DFT results

C (space group Fd-3m), Mg on C's site next to N on C's site, charge 0, spin 1/2, about Cs symmetry, nucleus: C with 4 C at 1.48 to 1.55 Å, 1.48 Å from the atom with the most spin
functional: r²SCAN on HSE06 geometries
remark: in a test radical the isotropic part was over 25% off the all-electron value
isotropic ¹³C hyperfine coupling constant: -15.8 MHz
b(¹³C) (where A∥ = a + 2b): 1.67 MHz

4H-SiC (space group P63mc), Ir on Si's site, 4H polytype, charge 0, spin 1/2, on the hexagonal site of Si, about Cs symmetry, nucleus: C with 3 Si at 1.86 to 1.90 Å and 1 Ir at 1.99 Å, 1.99 Å from the atom with the most spin, mean of 2 alike
functional: DD-PBE0 on HSE06 geometries
isotropic ¹³C hyperfine coupling constant: -2.62 MHz
b(¹³C) (where A∥ = a + 2b): 5.16 MHz
∫(ρ↑ − ρ↓) dV over the atom's Voronoi cell: 0.057 electrons